First-principles data

formula  symmetry  experimental value  functional  result
ZnTa$_{2}$N$_{4}$  I$\bar{4}$2d  -  DFT-r2SCAN  calculated density 9.61 g cm⁻³; formation energy with respect to competing phases 26 meV atom⁻¹; E$_{coh}$ 6.22 eV/atom
CoSc$_{2}$ZrO$_{6}$  P1  -  r2SCAN+U  calculated density 4.72 g cm⁻³; formation energy with respect to competing phases 30 meV atom⁻¹
Ti$_{3}$PtP$_{2}$  Pnma  -  r2SCAN+rVV10  calculated density 7.32 g cm⁻³; formation energy with respect to competing phases 206 meV atom⁻¹; E$_{coh}$ 5.69 eV/atom; total DOS at the Fermi energy 0.59 per eV per atom
YZrIrO$_{6}$  Pna2$_{1}$  -  DFT-r2SCAN  calculated density 6.99 g cm⁻³; formation energy with respect to competing phases 66 meV atom⁻¹; E$_{coh}$ 6.37 eV/atom
Co$_{3}$SnSi  P4/nmm  -  DFT-r2SCAN  calculated density 7.83 g cm⁻³; formation energy with respect to competing phases 72 meV atom⁻¹; E$_{coh}$ 4.54 eV/atom; total DOS at the Fermi energy 0.54 per eV per atom
Nb$_{3}$Fe$_{3}$H  Fd$\bar{3}$m  -  DFT-r2SCAN  calculated density 8.09 g cm⁻³; formation energy with respect to competing phases 37 meV atom⁻¹; E$_{coh}$ 5.16 eV/atom; total DOS at the Fermi energy 0.69 per eV per atom
Mn2MoO6  Pbcn  -  DFT-r2SCAN  calculated density 5.37 g cm⁻³; formation energy with respect to competing phases 55 meV atom⁻¹; E$_{coh}$ 5.29 eV/atom; total DOS at the Fermi energy 0.18 per eV per atom
CoNiSi$_{4}$  R$\bar{3}$m  -  DFT-r2SCAN  calculated density 5.03 g cm⁻³; formation energy with respect to competing phases -25 meV atom⁻¹; E$_{coh}$ 5.10 eV/atom; total DOS at the Fermi energy 0.17 per eV per atom
Mo3C2H  P-6m2  -  DFT-r2SCAN  calculated density 8.81 g cm⁻³; total DOS at the Fermi energy 0.45 per eV per atom
AlO(NO$_{3}$)  P6$_{1}$  -  DFT-r2SCAN  calculated density 1.97 g cm⁻³; formation energy with respect to competing phases 43 meV atom⁻¹; E$_{coh}$ 4.72 eV/atom
TiO$_{2}$-II  -  density = 4.37 g/cm³ (srilankite)  r2SCAN+U  calculated density 4.31 g cm⁻³; formation energy with respect to competing phases 6 meV atom⁻¹
ZnFe$_{2}$V$_{3}$O$_{11}$  P$\bar{1}$  -  r2SCAN+U  calculated density 4.03 g cm⁻³; formation energy with respect to competing phases 18 meV atom⁻¹